{"formula": "Ti7MoN8", "sg": "Fm-3m", "case": "N 1s core electrons, reference: TiN, in space group 225", "xc": "DFT (r2SCAN)", "binding energy relative to the Fermi level [eV]": 397.28, "core-level ΔEb [eV]": 0.11, "initial-state CLS [eV]": 0.12, "screening contribution to the core-level shift [eV]": 0.00}